Calculated properties

According to ωB97M-V//r2SCAN+rVV10, GeH2 adsorbate on the (101) surface of α-cristobalite SiO2 with a single silanol coverage of 4.9 per nm² (coverage 0.61 per nm², reacted: GeOH3 (with OH from the surface, on Si)) (remark: the same calculation in r2SCAN+rVV10 missed its lab check; other products may be lower) has an energy change on reactive adsorption of the gas-phase molecule (negative if exothermic) of -0.71 eV.

At the HSE06-D3//r2SCAN+rVV10 level, Cl2 adsorbed on Cl-terminated Si(100)-(2×1) with one Cl per dimer atom (coverage 0.85 per nm², reacted: split into 2 × Cl (on Si), 1 Cl-Cl bond opened) (remark: not checked against measurements; other products may be lower) shows an energy change on reactive adsorption of the gas-phase molecule (negative if exothermic) of -1.53 eV.